EuYBrF4 (space group P4/nmm); DFT-r2SCAN (remark: the magnetic order is undecided); magnetic moment: 1.00 μB/atom
NaBaPt2As2 (space group P-3m1); DFT-r2SCAN; magnetic moment: 0.00 μB/atom